1. ZrRh<sub>6</sub>Ga<sub>5</sub> intermetallic (#65): r2SCAN volume 14 A^3/atom
2. Sr2Ge3O8 (P21/c): r2SCAN energy separation between the two highest valence bands 0.00 eV
3. IrBa<sub>4</sub>I<sub>2</sub>Br (#10): r2SCAN+rVV10 Drude plasma energy ħΩ_p 2.23 eV, square root of the mean-square Fermi velocity 3.71 ×10⁵ m/s, ρ<sub>0λ</sub> product 38.4 ×10⁻¹⁶ Ω m², smallest intraband plasma frequency 0.89 eV, largest principal plasma frequency 3.46 eV, ρ × λ (best axis) 16.5 ×10⁻¹⁶ Ω m²
4. Pd<sub>2</sub>Ag<sub>6</sub>Au intermetallic (#136): r2SCAN Pd 4d projected DOS at the Fermi level (states/eV per Pd atom) 0.31, Ag 4d projected DOS at the Fermi level (states/eV per Ag atom) 0.053, Au 5d projected DOS at the Fermi level (states/eV per Au atom) 0.088
5. Ti<sub>5</sub>Si<sub>3</sub>C (#193): r2SCAN CIE L* 77, a* coordinate in CIELAB color space -3, CIE 1976 b* coordinate 4, C*<sub>ab</sub> 5
6. Ag<sub>5</sub>Au<sub>2</sub>Zn<sub>5</sub> intermetallic (#12): r2SCAN Ag 4d projected DOS at the Fermi level (states/eV per Ag atom) 0.035, Au 5d projected DOS at the Fermi level (states/eV per Au atom) 0.055, Zn 3d projected DOS at the Fermi level (states/eV per Zn atom) 0.005
7. TlLu(CO3)2 (C2/c): r2SCAN V<sub>zz</sub>(C) 2.88 ×10²¹ V/m², EFG asymmetry parameter η at the C site 0.08
8. Sr2Mg7 (R-3m): r2SCAN density of states at the Fermi energy 0.55 per eV per atom
9. gadolinium nickel arsenide (Gd<sub>2</sub>Ni<sub>12</sub>As<sub>7</sub>) (#174): r2SCAN K<sub>0</sub> 158 GPa
10. Sr<sub>2</sub>SbAs<sub>2</sub> (#127): r2SCAN+rVV10 volume 28 A^3/atom
11. RbBiPo2 (R-3m): HSE06 computed minimum vertical gap between the valence and conduction bands 1.01 eV, computed band-gap energy (incl. SOC) 0.00 eV
12. LiN3 (C2/m): r2SCAN shifted to the HSE06 gap n<sub>b</sub>(589 nm) 1.48, refractive index at 589 nm in a direction 16° from the a axis 1.50, principal index of refraction at λ = 589 nm with vibration direction 31° from c 2.62